Computed values

The (100) surface of Cs2VOF5 (I4mm) (6.2 Å film) was studied in AM05, where its E_surf equals 0.12 J/m^2. a tetragonal Fe₂PtPdNi₂(110) slab (No. 123) (5.6 Å film) was studied in HSE06 hybrid DFT (remark: doubtful: it includes the strain energy of another functional's geometry), where its E_surf equals 1.71 J/m^2. Within HISS, the (0001) surface of CoNi2Al4 (R-3m) (12.9 Å film) (remark: doubtful: it includes the strain energy of another functional's geometry) is found to have an E_surf of 1.83 J/m^2. Within r2SCAN meta-GGA, a tetragonal ordered Rb₀.₅Li₀.₅Cl(100) slab (No. 129) (7.1 Å film) is found to have an E_surf of 0.23 J/m^2. Within OFR2, the (10-10) surface of ReO3 (P6/mmm) (15.4 Å film) (remark: doubtful: it includes the strain energy of another functional's geometry) is found to have an E_surf of 1.07 J/m^2. Within DFT (PBEsol), a trigonal Ti₄Nb₃Pt₂(101̄0) slab (No. 164) (7.7 Å film) is found to have an E_surf of 2.63 J/m^2. Within r2SCAN meta-GGA, a monoclinic HfZr₂MoC₄(010) slab (No. 12) (6.4 Å film) (remark: doubtful: it includes the strain energy of another functional's geometry) is found to have an E_surf of 3.05 J/m^2. a monoclinic RhBi₂(010) slab (3.4 Å film) was studied in WC (remark: doubtful: it includes the strain energy of another functional's geometry), where its E_surf equals 0.91 J/m^2. Within DFT (PBEsol), a monoclinic Ag₂MnCr₂S₆(010) slab (No. 12) (5.1 Å film) is found to have an E_surf of 0.65 J/m^2. Within r2SCAN+SOC, a monoclinic CoNi₂Se₄(001) slab (No. 12) (10.6 Å film) (remark: doubtful: it includes the strain energy of another functional's geometry) is found to have an E_surf of 0.98 J/m^2. an orthorhombic Au₃Sb₂(010) slab (No. 72) (17.0 Å film) was studied in DFT (PBEsol), where its E_surf equals 0.50 J/m^2. Within PET-OMAD-S (machine-learned potential), a tetragonal VMo₄Ir₅(110) slab (No. 123) (3.9 Å film) is found to have an E_surf of 3.05 J/m^2. Within SG4, a PbFCl-type YSF(100) slab (3.7 Å film) (remark: doubtful: it includes the strain energy of another functional's geometry) is found to have an E_surf of 0.49 J/m^2. a rhombohedral Cu₆Zn(101̄1) slab (No. 148) (8.5 Å film) was studied in r2SCAN+D3(BJ), where its E_surf equals 2.42 J/m^2. Within r2SCAN+rVV10, a tetragonal Sc₂ZrCo₃(101) slab (No. 123) (11.8 Å film) (remark: doubtful: it includes the strain energy of another functional's geometry) is found to have an E_surf of 2.48 J/m^2. Within DFT (PBEsol), a cubic NdP(001) slab (No. 225) (11.5 Å film) (remark: doubtful: the run may have ended in a false, metastable or unconverged electronic or spin state) is found to have an E_surf of 0.86 J/m^2. Within vdW-DF-cx, the (010) surface of InAuNiSn (C2/m) (8.3 Å film) (remark: doubtful: it includes the strain energy of another functional's geometry) is found to have an E_surf of 1.28 J/m^2. an orthorhombic IrAl₃(100) slab (No. 62) (10.6 Å film) was studied in HSE06 hybrid DFT (remark: doubtful: it includes the strain energy of another functional's geometry), where its E_surf equals 2.19 J/m^2. Within r2SCAN+rVV10, the (100) surface of ZrMoGe (Pnma) (14.0 Å film) is found to have an E_surf of 3.06 J/m^2. The (110) surface of Ti3FeRh2 (P4/mmm) (8.2 Å film) was studied in MACE-MPA-0 (machine-learned potential), where its E_surf equals 1.94 J/m^2. a tetragonal In₅PAs₂Sb₂(100) slab (No. 119) (6.6 Å film) was studied in PET-OMat-S (machine-learned potential), where its E_surf equals 0.43 J/m^2. Within HSE06 hybrid DFT, a monoclinic Pd₆Au₂Ag(100) slab (No. 12) (8.4 Å film) (remark: doubtful: it includes the strain energy of another functional's geometry) is found to have an E_surf of 1.49 J/m^2. Within DFT (PBEsol), the (100) surface of Na3VBr6 (C2) (10.1 Å film) (remark: doubtful: the cells may differ in a second way, such as a distortion that only some of them made, so their differences needn't come from the stated change) is found to have an E_surf of 0.13 J/m^2. The (010) surface of NiCu2Sn4 (C2/m) (10.3 Å film) was studied in DFT (PBEsol), where its E_surf equals 0.95 J/m^2.